{"formula": "BaTiN2", "sg": "P4/nmm", "case": "neutral N vacancy (4-fold site), 32-atom cell", "xc": "r²SCAN+D3(BJ)", "remark": "doubtful", "total spin magnetic moment of the cell [Bohr magnetons]": 0.111, "largest on-site spin moment [Bohr magnetons]": 0.011}